DFT results

* hydroxylated monoclinic ZrO2(-111), with 4.5 bridging OH per nm², surface Zr atom (bonded to 6 O, and to N of the adsorbate; 1.4 Å below the adsorbate-free surface's top heavy atom) beside intact adsorbed Zr(NMe2)4, coverage 0.75 per nm²: HSE06 ΔSCF on r2SCAN+rVV10 geometries (remark: its lab check passed, but had no case like this; a bond of the surface opens; less sure for a transition metal in a compound) core-level Zr 3d5/2 binding-energy shift (relative to the substrate's own line) -0.08 eV